First-principles data

r2SCAN gives hydrogen replacing oxygen (site 1 of 8) in MgAl10O16 in R3m (substitution level 1/16) a total magnetic moment per cell of 0.999 μB and a maximum site-projected spin moment of 0.215 μB. r2SCAN+rVV10 gives a neutral Mo vacancy in V2WMoTe8 in P3m1 (48-atom cell) (remark: doubtful) a total magnetic moment per cell of 8 μB. optB88-vdW predicts that tantalum replacing molybdenum in Nb2Mo2O11 in R-3m (substitution level 1/4) has a total magnetic moment per cell of 1 μB and a maximum site-projected spin moment of 0.431 μB. PBEsol+D3(BJ) predicts that a neutral hydrogen vacancy in H4NI in P4/nmm (48 atoms/cell) has a total magnetic moment per cell of 1 μB and a maximum site-projected spin moment of 0.281 μB. PBEsol predicts that lead replacing indium in ScCd3InO6 in R3m (substitution level 1/4) (remark: doubtful: the moment doesn't fit the electron count, so bands are partly filled on this k-mesh) has a total magnetic moment per cell of 0.556 μB and a maximum site-projected spin moment of 0.072 μB. optB88-vdW predicts that oxygen replacing fluorine in LuF3 (lutetium fluoride) in Pm-3m (substitution level 1/24) has a total magnetic moment per cell of 1 μB and a maximum site-projected spin moment of 0.897 μB. PBEsol gives silicon replacing oxygen in delafossite copper indium oxide (substitution level 1/26) a total magnetic moment per cell of 2 μB and a maximum site-projected spin moment of 0.256 μB. PBEsol predicts that selenium replacing iodine (5-fold site) in K2PtI6 (potassium hexaiodoplatinate) in P4/mnc (substitution level 1/24) has a total magnetic moment per cell of 1 μB and a maximum site-projected spin moment of 0.348 μB. r2SCAN predicts that copper replacing mercury (next to 4 Te) in Hg2ZnSTe2 in P3m1 (substitution level 1/8) (remark: doubtful: the moment doesn't fit the electron count, so bands are partly filled on this k-mesh) has a total magnetic moment per cell of 0.667 μB and a maximum site-projected spin moment of 0.107 μB. LDA gives Sb substituting for S in Ga4TeSe2S in P3m1 (1 in 4) (remark: doubtful) a total magnetic moment per cell of 0.006 μB and a maximum site-projected spin moment of 0.000 μB. HSE06 gives Lu substituting for Er in ErNiC2 in Amm2 (25% Lu) a total magnetic moment per cell of 9.048 μB and a maximum site-projected spin moment of 3.002 μB. LC-ωPBE gives manganese replacing silicon (site 2 of 4) in 8H-silicon carbide (3.12% Mn doping) a total magnetic moment per cell of 3 μB and a maximum site-projected spin moment of 3.185 μB. r2SCAN predicts that a neutral calcium antisite on the cobalt site in CaCoAsO4F in C2/c (32 atoms/cell) has a total magnetic moment per cell of 9 μB and a maximum site-projected spin moment of 2.636 μB. r2SCAN gives a neutral radium vacancy in Li2RaGeSe4 in I-42m (32 atoms/cell) (remark: doubtful) a total magnetic moment per cell of 1.925 μB. HSEsol gives a neutral strontium antisite on the tin site in Sr6Sn2O in P2_1/c (36 atoms/cell) (remark: doubtful: a hybrid seldom loses a moment, so this one has probably kept a false state from its start) a total magnetic moment per cell of 0.000 μB and a maximum site-projected spin moment of 0.047 μB. PBEsol predicts that manganese replacing iron in FePO4 (iron phosphate) in C222_1 (substitution level 1/4) (remark: not the ground state) has a total magnetic moment per cell of 19 μB and a maximum site-projected spin moment of 3.752 μB.